Calculated properties

Calculations on GeSn6C [P3m1] (+2.4% biaxial strain in the (0001) plane) with DFT-r2SCAN yield a calculated band gap of 0.00 eV.